DFT results

formula & space group & system & method & remark & result \\
\hline
Zr$_{2}$VCo$_{3}$ & No. 166 & - & DFT (r2SCAN) & - & density 7.96 g/cm³; energy above competing phases 51 meV/atom; cohesive energy 5.25 eV/atom; states at Fermi level 0.87 per eV per atom \\
K$_{8}$Ni$_{2}$Mo$_{3}$O$_{16}$ & No. 5 & transition: Curie & r²SCAN+U fit to orders & - & Curie-Weiss temperature by the fit to orders 15 K \\
LiCuSe & No. 129 & - & hybrid DFT (HSE06) & - & computed least direct gap 2.02 eV \\
CsV$_{3}$Bi$_{4}$Se & No. 191 & - & DFT (r2SCAN) & the magnetic order is undecided & largest atomic moment 1.92 μB; magnetisation 0.05 T; size of the spin polarisation at Fermi level 39 %; lead of parallel spins over the best other order -158.1 meV per magnetic atom \\
ZrMoGe & No. 139 & - & DFT (r2SCAN) & - & magnetic moment 0.0 μB/atom \\
Ba$_{2}$CuO$_{2}$(CO$_{3}$) & No. 113 & - & DFT (r2SCAN) & - & formation energy -2.2 eV/atom \\
hafnium selenite & No. 14 & - & r²SCAN+rVV10 & - & volume 16 Å³/atom \\
Ba2ZrSnO6 & Fm-3m & - & hybrid DFT (HSE06) & - & volume 14 Å³/atom \\